We ran DFT-PBEsol on Sn$_5$In$_7$ [Pmm2, no. 25] and found that its K$_0$ is 48 GPa.
We ran DFT-r2SCAN on PtCs$_2$Cl$_2$Br$_2$ [Pmm2, no. 25] and found that its K$_0$ is 11 GPa.
We ran DFT-r2SCAN on Rb4AuBr2Cl [P2/m] and found that its K$_0$ is 14 GPa.
We ran PET-OMat-S (machine-learned potential) on Cu$_6$Pt$_5$Pd$_2$NiCo$_2$ [P1, no. 1] and found that its K$_0$ is 177 GPa.
When SrPt2In2 [C2/m] is calculated with DFT-PBEsol, the K$_0$ is 76 GPa.
When Zn$_2$Zr$_3$La$_2$ [R3m, no. 160] is calculated with MACE-MPA-0 (machine-learned potential), the K$_0$ is 56 GPa.
We ran DFT-PBEsol on Al$_2$InPSb$_2$ [P3m1, no. 156] and found that its K$_0$ is 56 GPa.
We ran SevenNet-l3i5 (machine-learned potential) on ordered Mg$_{0.25}$Cd$_{0.125}$Zn$_{0.625}$O [Pm, no. 6] and found that its K$_0$ is 122 GPa.
When NiCuRuW [Pmmm, no. 47] is calculated with DFT-PBEsol, the K$_0$ is 270 GPa.
We ran DFT-PBEsol on BeZn3S4 [I-42m] and found that its K$_0$ is 83 GPa.
We ran SevenNet-0 (machine-learned potential) on Mo4Cr3WMn4Al4 [P-43m] and found that its K$_0$ is 184 GPa.
When ordered Ag$_2$HgSnSe$_{3.5}$S$_{0.5}$ [Pm, no. 6] is calculated with SevenNet-0 (machine-learned potential), the K$_0$ is 40 GPa.
When ordered Ga$_{0.75}$Al$_{0.25}$P$_{0.5}$Sb$_{0.5}$ [Pmm2, no. 25] is calculated with PET-OMat-S (machine-learned potential), the K$_0$ is 57 GPa.
We ran DFT-r2SCAN on Ta2NbSe3 [R32] and found that its K$_0$ is 169 GPa.
We ran PET-OMat-S (machine-learned potential) on LaAlWO6 [P312] and found that its K$_0$ is 139 GPa.
When Al$_4$N$_3$P [P3m1, no. 156] is calculated with DFT-PBEsol, the K$_0$ is 151 GPa.
When ordered Hf$_3$Al$_{0.5}$In$_{0.5}$P [Amm2, no. 38] is calculated with MACE-MPA-0 (machine-learned potential), the K$_0$ is 110 GPa.
We ran PET-OMat-S (machine-learned potential) on Mo$_3$NbTa$_2$ [P4/mmm, no. 123] and found that its K$_0$ is 218 GPa.
We ran PET-OMat-S (machine-learned potential) on AlCu$_2$Pt [C2/m, no. 12] and found that its K$_0$ is 156 GPa.
We ran DFT-PBEsol on TiFe2Al5 [I4/mmm] (remark: doubtful: it relaxed to a cell whose proportions differ from the given one's by over 8%) and found that its K$_0$ is 133 GPa.
We ran DFT-PBEsol on PdTi$_6$Sb [Pm$\bar{3}$, no. 200] and found that its K$_0$ is 138 GPa.
When La$_2$Mg$_2$Sb$_2$N [I4/mmm, no. 139] is calculated with DFT-PBEsol, the K$_0$ is 65 GPa.
We ran PET-MAD-S 1.6 (machine-learned potential) on Rh$_4$Ir$_5$ [I4/mmm, no. 139] and found that its K$_0$ is 275 GPa.
When AgMo$_6$ [Fmmm, no. 69] is calculated with PET-OMAD-S (machine-learned potential), the K$_0$ is 229 GPa.
We ran EAM (force field) on CuPtFe [Imm2, no. 44] and found that its K$_0$ is 174 GPa.
When ordered In$_{0.5}$Ga$_{0.125}$Al$_{0.375}$Sb [Cm, no. 8] is calculated with PET-OMAD-S+D3(BJ) (machine-learned potential), the K$_0$ is 50 GPa.
When ordered Y$_2$Se$_{1.5}$S$_{0.5}$Te [C2, no. 5] is calculated with DFT-PBEsol, the K$_0$ is 43 GPa.
We ran PET-OMat-S (machine-learned potential) on CrSbSe [P2$_1$3, no. 198] and found that its K$_0$ is 70 GPa.
When TlInCl6 [C2] is calculated with r2SCAN+D3(BJ), the K$_0$ is 16 GPa.
We ran DFT-PBEsol on Co$_6$Ti$_2$B [Fm$\bar{3}$m, no. 225] and found that its K$_0$ is 224 GPa.
We ran SevenNet-0 (machine-learned potential) on Zn$_2$MoTi$_2$Zr [Cmmm, no. 65] and found that its K$_0$ is 128 GPa.
We ran DFT-r2SCAN on Ni$_2$PtB [Cmcm, no. 63] and found that its K$_0$ is 244 GPa.